According to RPBE//rev-vdW-DF2, the elementary step CH3CH2CH2CH2* → CH3CH2CH2CH* + H* on the Al/Cu-terminated η2-CuAl(001) surface, with cell axes ordered b < c < a (remark: not checked against measurements) has a reaction energy (each species adsorbed separately) of 0.64 eV.

At the DFT-r2SCAN level, a Ga atom (with a share of the trapped electrons; neighbours O at 1.85, 1.92 and 1.94 Å; nearest metal Ga at 2.47 Å; 3.11 Å from the defect) at interstitial H (charge -1; as a hydroxyl; nearest metals Ga at 2.6 Å, In at 2.7 Å, Ga at 2.8 Å, Ga at 3.1 Å and Ga at 3.2 Å) in amorphous In-Ga oxide (In:Ga = 1:5) (remark: not checked against measurements; a learned potential made the glass; metals trap two of the electrons, and in HSE06 such forms are almost never as stable as charge +1; includes a lasting rearrangement of the glass; without the cell's charged background, about 0.2 eV higher per unit of positive charge; with the core hole its sign may differ) shows an initial-state Ga 1s binding-energy shift (relative to its element's mean in the defect-free film) of -0.03 eV and an initial-state Ga 1s binding-energy shift (relative to the same atom without the defect) of 0.47 eV.